Computed values

## MgYZn2Ga in I-4m2, tetragonal
HSEsol results
frequency of the lowest Γ-point optical mode (negative values denote imaginary frequencies): 96.99 cm^-1

## NO2 in P-1, triclinic, under an applied pressure of 4 GPa
rVV10 results
frequency of the lowest Γ-point optical mode (negative values denote imaginary frequencies): 109.0 cm^-1

## CsCaP in P-62m, hexagonal
PET-MAD-S 1.6+D3(BJ) (machine-learned potential) results
frequency of the lowest Γ-point optical mode (negative values denote imaginary frequencies): -131.9 cm^-1

## FeAuF6 in R-3, rhombohedral
DFT (PBEsol) results
frequency of the lowest Γ-point optical mode (negative values denote imaginary frequencies): 71.51 cm^-1

## Li3SbS4 in P-43m
PET-OMAD-S (machine-learned potential) results
frequency of the lowest Γ-point optical mode (negative values denote imaginary frequencies): 112.1 cm^-1

## Pd3Au in I4/mmm, at 2 GPa
DFT (PBEsol) results
frequency of the lowest Γ-point optical mode (negative values denote imaginary frequencies): 131.5 cm^-1

## wurtzite BeO in P6_3mc, hexagonal
DFT (PBEsol) results
frequency of the lowest Γ-point optical mode (negative values denote imaginary frequencies): 324.0 cm^-1
mean electronic dielectric constant ε∞: 3.129
static refractive index n(0) averaged over directions: 1.769
ne − no: 0.019
experiment: electronic permittivity 2.95 (square of refractive index), refractive index 1.719 (hexagonal, 293 K), size of the birefringence 0.014 (single crystal)

## RbScS2 in P63/mmc
r2SCAN meta-GGA results
frequency of the lowest Γ-point optical mode (negative values denote imaginary frequencies): 59.17 cm^-1
mean electronic dielectric constant ε∞: 5.110
static refractive index n(0) averaged over directions: 2.260
ne − no: -0.300

## SrHfO3 in R-3c, rhombohedral
DFT (PBEsol) results
frequency of the lowest Γ-point optical mode (negative values denote imaginary frequencies): -41.25 cm^-1
mean electronic dielectric constant ε∞: 4.473
static refractive index n(0) averaged over directions: 2.115
ne − no: -0.031

## BaSn2I6 in R-3m, rhombohedral
optB88-vdW results
frequency of the lowest Γ-point optical mode (negative values denote imaginary frequencies): 15.84 cm^-1

## chalcopyrite CuGaTe2, +1% [100] uniaxial strain
DFT (PBEsol) results
frequency of the lowest Γ-point optical mode (negative values denote imaginary frequencies): 55.80 cm^-1

## MgGeP2O8 in C2/m, monoclinic, -1% [001] uniaxial strain
DFT (PBEsol) results
frequency of the lowest Γ-point optical mode (negative values denote imaginary frequencies): 155.3 cm^-1
mean electronic dielectric constant ε∞: 3.132
static refractive index n(0) averaged over directions: 1.770

## Sm2Rh6BC in Fm-3m, cubic
MACE-MPA-0 (machine-learned potential) results
frequency of the lowest Γ-point optical mode (negative values denote imaginary frequencies): 78.98 cm^-1

## LiHgBiF6 in P3, trigonal, +1% axial strain along [0001] at fixed cross-section
r2SCAN meta-GGA results
frequency of the lowest Γ-point optical mode (negative values denote imaginary frequencies): 42.06 cm^-1
mean electronic dielectric constant ε∞: 3.187
static refractive index n(0) averaged over directions: 1.785
ne − no: 0.038

## MnPd2Pb in Fm-3m, cubic, at the lattice parameters of MnPd2Sn
optPBE-vdW results
frequency of the lowest Γ-point optical mode (negative values denote imaginary frequencies): 108.3 cm^-1

## RbLiMgSe2 in I-4m2, tetragonal
vdW-DF-cx results
frequency of the lowest Γ-point optical mode (negative values denote imaginary frequencies): 53.52 cm^-1

## Ta5V in Cmmm, orthorhombic, under biaxial strain of +2.25% in the (010) plane
HSE06 hybrid DFT results
frequency of the lowest Γ-point optical mode (negative values denote imaginary frequencies): 69.27 cm^-1

## Mg3Zn2Cu in Cmmm
PET-OMat-S (machine-learned potential) results
frequency of the lowest Γ-point optical mode (negative values denote imaginary frequencies): 14.07 cm^-1

## stannite Cu2CdSnSe4, +4.5% [001] uniaxial strain
SOGGA results
frequency of the lowest Γ-point optical mode (negative values denote imaginary frequencies): 44.21 cm^-1

## Ni2CuIn in P4/mmm, tetragonal
DFT (PBEsol) results
frequency of the lowest Γ-point optical mode (negative values denote imaginary frequencies): 125.9 cm^-1
300 K lattice-scattering resistivity in the basal plane: 10.06 μΩ·cm
phonon contribution to the c-axis resistivity at room temperature: 4.923 μΩ·cm
electron-phonon coupling parameter: 0.118
electronic MFP λe (T = 300 K): 21.86 nm

## TiSe2I2 in C2/m, monoclinic
r2SCAN+D3(BJ) results
frequency of the lowest Γ-point optical mode (negative values denote imaginary frequencies): 50.77 cm^-1

## Ge2PtS6 in C2/m, monoclinic
rVV10 results
frequency of the lowest Γ-point optical mode (negative values denote imaginary frequencies): 86.08 cm^-1

## TaRu2Sb in P4/mmm, tetragonal
DFT (PBEsol) results
frequency of the lowest Γ-point optical mode (negative values denote imaginary frequencies): -68.80 cm^-1

## ordered W1.5Mo1.5Al in P-4m2, tetragonal
PET-OMat-S (machine-learned potential) results
frequency of the lowest Γ-point optical mode (negative values denote imaginary frequencies): 59.94 cm^-1